Calculated properties

## MoV3O6 in #146, start: r²SCAN+U
G₀W₀@r²SCAN+U results
bandgap from one-shot GW on top of r2SCAN+U: 1.17 eV
G0W0/r2SCAN+U lowest spin-allowed direct bandgap: 1.21 eV
conduction band edge spin splitting (G0W0 on r2SCAN+U): 0.00 eV
spin splitting ΔE_VBM (G₀W₀/r²SCAN+U): 0.00 eV